Simulation summary

formula; case; method; remark; result
P42/nmc tetragonal HfO2, Sr on 6.25% of cation sites, compensating O vacancies on 3.12% of O sites; on a (111) polar-phase template at +2% epitaxial strain, in its own energetically favored orientation, one Hf30Sr2O62 quasirandom configuration; r²SCAN; "the same calculation in r2SCAN+rVV10 missed its lab check; the tetragonal cell is distorted, and is tetragonal only on average"; "mean static permittivity (at fixed strain) 28.3; static permittivity normal to the film (at fixed strain, with its fourfold axis at about 55° to the film's normal) 23.4; lowest principal static permittivity (at fixed strain) 22.6; middle principal static permittivity (at fixed strain) 29.5; highest principal static permittivity (at fixed strain) 32.7"
Hf0.5Zr0.5O2 (polar orthorhombic, No. 29) doped with Mg and W on 3.12% and 3.12% of the cation sites respectively; zero stress, one Hf15Zr15MgWO64 special quasirandom structure (SQS); r²SCAN; -; "mean static permittivity (at fixed strain) 24.5; static permittivity along the long axis a (at fixed strain) 21.0; static permittivity along b (at fixed strain) 26.4; static permittivity along the polar axis c (at fixed strain) 26.1"
Al-doped monoclinic HfO2 (P21/c) with Al on 12.5% of cation sites and charge-compensating vacancies on 3.12% of O sites; zero stress, one Hf28Al4O62 special quasirandom structure (SQS); HSE; -; "mean static permittivity (at fixed strain) 17.3; lowest principal static permittivity (at fixed strain) 14.3; middle principal static permittivity (at fixed strain) 18.5; highest principal static permittivity (at fixed strain) 19.2"
polar orthorhombic (Pca21) Hf0.5Zr0.5O2 with Cr on 12.5% of the cation sites and compensating vacancies on 3.12% of the O sites; stress-free, one quasi-random Hf14Zr14Cr4O62 cell; DFT-LDA; -; "mean static permittivity (at fixed strain) 23.1; static permittivity along the long axis a (at fixed strain) 19.9; static permittivity along b (at fixed strain) 23.9; static permittivity along the polar axis c (at fixed strain) 25.6"
monoclinic P21/c HfO2 doped with 3.12% Ce on the cation sites; zero stress, one Hf31CeO64 special quasirandom structure (SQS); HSE; -; "mean static permittivity (at fixed strain) 17.4; lowest principal static permittivity (at fixed strain) 14.7; middle principal static permittivity (at fixed strain) 17.8; highest principal static permittivity (at fixed strain) 19.6"
Ti-substituted Pca2₁ Hf0.5Zr0.5O2, 3.12% of cation sites; zero stress, one Zr16Hf15TiO64 special quasirandom structure (SQS); GGA-PBEsol; -; "mean static permittivity (at fixed strain) 25.5; static permittivity along the long axis a (at fixed strain) 22.3; static permittivity along b (at fixed strain) 28.2; static permittivity along the polar axis c (at fixed strain) 26.0"
polar orthorhombic (Pca21) Hf0.5Zr0.5O2 with La on 3.12% of the cation sites, Al on 3.12% of the cation sites and compensating vacancies on 1.56% of the O sites; stress-free, one quasi-random Hf15Zr15LaAlO63 cell; GGA-PBEsol; -; "mean static permittivity (at fixed strain) 24.5; static permittivity along the long axis a (at fixed strain) 22.0; static permittivity along b (at fixed strain) 25.7; static permittivity along the polar axis c (at fixed strain) 25.7"
tetragonal ZrO2 (P42/nmc); lattice-matched to the polar phase's (111) plane under +3% biaxial strain, in its own preferred orientation by energy; r²SCAN+rVV10; "this method missed its lab check; the tetragonal cell is distorted, and is tetragonal only on average; functionals disagree widely; the atoms moved further after the cell was relaxed, which leaves some stress"; "mean static permittivity (at fixed strain) 34.4; static permittivity normal to the film (at fixed strain, with its fourfold axis at about 55° to the film's normal) 28.9; lowest principal static permittivity (at fixed strain) 18.6; middle principal static permittivity (at fixed strain) 34.5; highest principal static permittivity (at fixed strain) 50.2"